We ran PBEsol on Cs2Mg2Zn6As3P3 in Fmm2, orthorhombic (Fmm2-type order, 57% pairs of dissimilar atoms) (remark: doubtful: the gap is so narrow that the bands may be inverted) and found that its conduction-band effective mass is 0.20 m0. When CuMn2NbO6 in R3, rhombohedral is calculated with r2SCAN, the conduction-band effective mass is 1.89 m0. When La2Y3LuO9 in P3m1, trigonal is calculated with optPBE-vdW, the conduction-band effective mass is 1.06 m0. We ran r²SCAN+rVV10 on PbGe2Cl6 in C2/m, monoclinic and found that its conduction-band effective mass is 0.54 m0.